First-principles data

According to rev-vdW-DF2 on r²SCAN+rVV10 geometries, a single Ar atom on a pristine freestanding 1H-WSe2 monolayer (remark: r2SCAN+rVV10 missed its lab check on the few such cases measured; bonds of the sheet break open; new bonds form within the sheet; partly strain, at r2SCAN+rVV10's lattice constant) has an ETS − E_sheet − E_gas for permeation of 9.86 eV. According to HSE06-D3(BJ) on r²SCAN+rVV10 geometries, a single H2 molecule on free-standing pristine H-phase MoS2 monolayer (remark: r2SCAN+rVV10 missed its lab check on the few such cases measured; one such state, which may not be the lowest) has an E(dissociated, chemisorbed) − E(free gas + sheet) of 2.71 eV.